Calculated properties

Task: estimate the PBEsol result for Ga(Ge) in diamond-cubic Ge [#227] (q = -1) (remark: the host's gap nearly or wholly closes in this functional).
Answer: stretching force constant between Ga and Ge (the 4 nearest Ge) 6.7 eV/Å²